Simulation summary

- CCO* → C2* + O* on Mo(110): r2SCAN+rVV10//rev-vdW-DF2 (remark: the same calculation in rev-vdW-DF2 missed its lab check) energy barrier for the surface reaction from the adsorbed initial state 0.51 eV
- the reaction SiF2I2* → SiFI2* + F* on Si-terminated MnP-type RhSi(011) (axes b < a < c): r2SCAN+rVV10//rev-vdW-DF2 (remark: not checked against measurements) energy change of the surface reaction, each species adsorbed on its own -1.43 eV
- gas-phase reaction AlH2(MeCp) → AlH(MeCp) + H: rev-vdW-DF2//PBE0-D3(BJ) (remark: not checked against measurements) 298 K enthalpy of reaction 326.0 kJ mol⁻¹
- amorphous InGaZnO4 with one O atom replaced by F, Fermi energy set to the CBM, with respect to ½F2 and ½O2: DD-PBE0 (remark: a learned potential made the glass; not checked against measurements; some sites trap no further electrons) standard deviation of the defect formation energy across sites (q = +1) 0.32 eV
- Zr impurity at the Σ7 (21-30)[0001] symmetric tilt grain boundary in hexagonal close-packed Ru, area per solute atom of 0.61 nm²: r2SCAN (remark: this method missed its lab check) E_seg at the most favorable segregation site, relative to a substitutional site in bulk Ru (negative if bound) -2.17 eV
- hydroxylated α-Al2O3(0001) slab bearing 15.3 bridging OH per square nanometer of surface, band of the O-H stretch of OH bonded to two Al (one mode per cell) at the reacting site after the step O-H* + Hf(MeCp)2Me(OMe) → O-Hf(MeCp)2(OMe)* + CH4, 1.4 nm² supercell: rev-vdW-DF2 (remark: the product may have lower forms) mean bond length ⟨r⟩ of the stretching bonds 0.972 Å
- gaseous SnMe4, name: tetramethyltin: ωB97M-V//ωB97X-D3(BJ) C 2p weight in the hole orbital created by vertical ionization 69 %, Sn 5p weight in the hole orbital created by vertical ionization 18 %, H 1s weight in the hole orbital created by vertical ionization 8 %, hole-orbital RMS radius (vertical ionisation) 1.9 Å
- a-HfO2 with an OH site density of 6.7 sites/nm², reaction HfCl4 → HfCl3* + Cl* at a full inhibitor layer of butylamine (bound by BuNH2 + OH* → C4H10N* + H2O; 4.2 per nm²), less one molecule per cell,, surface cell area 1.19 nm², p = 10 Pa: transition-state theory on HSE06-D3(BJ)//r2SCAN+rVV10 (remark: not checked against measurements; an unconfirmed saddle; one patch of a glass that a learned potential made; the product can fall back, so it assumes a further step that takes 1 s; with estimated vibrations) lg(r_net / s⁻¹) per site, competing pathways excluded, T = 150 °C -3.0, lg(r_net / s⁻¹) per site, competing pathways excluded, T = 250 °C -2.4, lg(r_net / s⁻¹) per site, competing pathways excluded, T = 350 °C -2.1
- CH3 adsorbed on Ir(111) precovered with 13.6 F per nm², 1.03 nm² cell: rev-vdW-DF2 (remark: this method missed its lab check on clean surfaces) energy of adsorption (negative = exothermic) -2.49 eV, weakening of adsorption relative to the clean surface (positive if weaker) -0.27 eV
- polar orthorhombic (Pca21) HfO2 with Lu on 12.5% of the cation sites and Ta on 12.5% of the cation sites, stress-free, one quasi-random Hf24Lu4Ta4O64 cell, uniform polarization reversal with the polar and spacer layers swapping roles: r2SCAN+rVV10 (remark: another path to the same state is lower) volume per cation at the transition state 35.32 Å^3, calculated band gap Eg (at the transition state) 4.50 eV
- P42/nmc-phase HfO2 with 3.12% La and 3.12% Gd cation substitution, compensated by vacancies on 1.56% of the O sites, cell and ions relaxed to zero stress, single Hf30LaGdO63 SQS cell: r2SCAN+rVV10 (remark: the tetragonal cell is distorted, and is tetragonal only on average) ECN of O 3.4, average bond length of O 2.141 Å
- gas-phase dissociation HNEtMe → NHEt + CH3, parent molecule: ethylmethylamine: PBE0-D3(BJ)//ωB97X-D3(BJ) (remark: not checked against measurements) bond dissociation energy at 0 K 3.33 eV